{"formula": "α-cristobalite SiO2(101) with 4.9 single silanols per nm²", "case": "reaction O-H* + GaCl3 → O-GaCl2* + HCl (first ligand exchange), 1.63 nm² cell", "xc": "HSE06-D3(BJ)//r2SCAN+rVV10", "energy of the slab's lowest unoccupied state relative to the vacuum level after reaction and removal of any gas-phase product [eV]": -1.96}
{"formula": "Si0.5Ge0.5(100)-2×1 with one H saturating the dangling bond of each dimer atom", "case": "etch step (*Ge)(*Si)Si(OH)2 + H2O(g) + H2O(g) → (*Si)Si(OH)3 + *GeH + H2O(g) (H2O breaking the Si-Ge back bond, with a second H2O as the proton's relay; once the site has reacted with 1 H2O), Si site (starting bonds O 1.64, O 1.65, Si 2.36, Ge 2.40 Å) whose 2.40 Å bond is broken, cell area 1.22 nm²", "xc": "r2SCAN+rVV10", "remark": "its k-points omit Γ, so the gap may be too wide; one random arrangement of the alloy", "slab LUMO energy vs. vacuum after reaction, with any gas-phase product removed [eV]": -3.37}